Cu4Al4Se7S (#44) was studied in DFT (r2SCAN), where its electron effective mass equals 0.18 m_0.

Within TM, NbTe4 (#124) (+2.25% uniaxial strain along [001]) is found to have an E(ε) − E(0) of 3.630 meV atom⁻¹ and a uniaxial stress (tension positive) of 1.969 GPa.

Cd5S4Se (I4/m) (+1% uniaxial strain along [001]) was studied in TM, where its lowest photon energy hν with α ≥ 10 μm⁻¹ equals 2.608 eV, its reflectivity R(λ = 589 nm) equals 30.55 %, its index of refraction n for 589 nm light equals 3.462, its imaginary refractive index (589 nm) equals 0.170, its index of refraction n for 193 nm light equals 1.530 and its imaginary refractive index (193 nm) equals 1.853.

C8H18N2S4 (C2/m) was studied in r²SCAN+D3(BJ)-ATM, where its hole effective mass (harmonic mean over directions) equals 2.740 m_0.